Computed values

TiRhAs [F-43m], (110) surface, 10.3 Å film
functional: r²SCAN
remark: doubtful: the gap is so narrow that the bands may be crossed or inverted
computed band gap: 0.1 eV